1. Cs2Cd2O3 (space group C2/m): r²SCAN E_form -1.25 eV atom⁻¹
2. HoCuZn₂O₄ (space group P3̄m1, No. 164): r²SCAN (remark: 4f moments left out) net spin moment 0.00 Bohr magnetons per atom
3. NaCa₃Mn₆O₁₆ (space group Cm, No. 8): r²SCAN shear modulus 58 GPa, E 152 GPa
4. Cs₄Zn₃As₂S₂ (space group C2/m, No. 12), (100) facet: HSE06, as a correction to r2SCAN+rVV10 HSE06-calculated ionization energy (IE) 1.99 eV, E_vac − E_CBM (HSE06, most stable face) -0.33 eV
5. BaPd₅Si (space group P4/mmm, No. 123): r²SCAN shear modulus 34 GPa, E 91 GPa
6. GdGe₃₉SbTe₈Se₃₁ (space group P1, No. 1): r²SCAN bulk modulus B 17 GPa
7. Sc₄Ti₉C₁₁ (space group C2/m, No. 12): r²SCAN shear modulus 133 GPa, E 319 GPa
8. LuCuO2 (space group P63/mmc): HSE theoretical band gap Eg 3.91 eV
9. Zr₂W₃Re (space group R3̄m, No. 166), (202̄5) facet: DFT-LDA surface energy γ 3.38 J/m²
10. Be₁₃C₅N₂ (space group C2, No. 5): GW (G0W0 from r2SCAN) theoretical band gap Eg 2.69 eV
11. Li4Sr4Sb3As (space group Pmc21): r²SCAN bulk modulus B 37 GPa
12. Ba2CaCu2Si2 (space group P-3m1): r2SCAN+rVV10 E_form -0.36 eV atom⁻¹
13. LiCa₃ErO₅ (space group I4̄, No. 82): r²SCAN volume 13.1 A^3/atom
14. Be₃B₇N₇Te₃ (space group P1, No. 1): r²SCAN E_form -1.07 eV atom⁻¹
15. Hf₆Os₅Au₂ (space group I4/mmm, No. 139): r²SCAN theoretical band gap Eg 0.00 eV
16. RbWO₃ (space group Pm3̄m, No. 221), (100) facet: r²SCAN (remark: on the WO2 side of (100), next to O and W) activation barrier Ea for dissociative adsorption of H₂(g) calculated with the r2SCAN functional 0.49 eV, dissociation barrier of adsorbed H₂ (r2SCAN) 0.86 eV, r²SCAN transition state energy for dissociative chemisorption of H₂ 0.49 eV, EFS(H₂ dissociation, adjacent fragments, r²SCAN) 0.08 eV